Simulation summary

SiH<sub>2</sub>I<sub>2</sub>/CoSi<sub>2</sub>(111) (Si termination, PF<sub>3</sub> precoverage 1.8 nm⁻²), slab area 1.12 × 10⁻¹⁴ cm² per cell by RPBE//rev-vdW-DF2 (remark: the same calculation in rev-vdW-DF2 missed its lab check on clean surfaces) => adsorption energy, with more negative values meaning stronger binding 0.25 eV, coverage-induced change in adsorption energy from the clean surface (positive if weaker) 0.02 eV
Si<sub>2</sub>Cl<sub>6</sub> on GaN(0001) with the top Ga atoms 75% NH<sub>2</sub>- and 25% NH<sub>3</sub>-covered, non-dissociative adsorption, θ = 0.95 nm⁻² by HSE06-D3//r²SCAN+rVV10 (remark: not checked against measurements; the slab has an unscreened polarization field; at best metastable, as a reacted form is lower in r2SCAN+rVV10) => E<sub>ad</sub> (negative values indicate attraction to the surface) -0.61 eV
ZnEt2 adsorbed on bare amorphous HfO2, non-dissociative adsorption, θ = 0.84 nm⁻² by rev-vdW-DF2//r²SCAN+rVV10 (remark: not checked against measurements; one small patch, and a learned potential made the glass; at best metastable, as a reacted form is lower in r2SCAN+rVV10) => E<sub>ad</sub> (negative values indicate attraction to the surface) -1.30 eV
atomic I adsorbed on Ru/Si-terminated CsCl-type RuSi(110) precovered with 16.5 Ru per nm², 0.97 nm² cell by r²SCAN+rVV10//rev-vdW-DF2 (remark: the same calculation in rev-vdW-DF2 missed its lab check on clean surfaces; the program warned about an electronic state) => adsorption energy, with more negative values meaning stronger binding -4.22 eV, coverage-induced change in adsorption energy from the clean surface (positive if weaker) -1.44 eV